crystal; space group; system; method; remark; result
CaBaN4; C2; -; r²SCAN; -; "shortest Ca–neighbor distance in the first coordination shell 2.332 Å; longest Ca–neighbour distance in the first coordination sphere 2.869 Å"
Sn3S2Se2Te2; P3m1; -; r²SCAN; -; DOS near EF (about ±0.2 eV) 0.214 states/eV per atom
GaCo2Sr2Ge; P4mm; -; HSE; doubtful: a missing or small moment may come from starting with too little spin, or none; "c33 20.82 GPa; c44 17.14 GPa"
ZnK2Cs2P2; R-3m; -; r²SCAN; -; static dielectric constant ε0 8.9
HfMo2O8; P-3m1; -3.6% biaxial strain in the (0001) plane, other dimensions held; vdW-DF2; -; wavenumber of the lowest-lying optical phonon at the Brillouin zone centre (negative if imaginary) -64.18 1/cm
Hf3Te2; I4/mmm; +4.5% uniaxial strain parallel to [100]; HSE06+D3(BJ); without LO-TO splitting; highest Γ-point phonon frequency 183 1/cm
BiInY6O2; Fm-3m; -; PET-OMAD-S (machine-learned potential); without LO-TO splitting; highest Γ-point phonon frequency 417 1/cm
AlGaLi2O4; I-4; -; GGA-PBEsol; -; formation enthalpy -2.43 eV/atom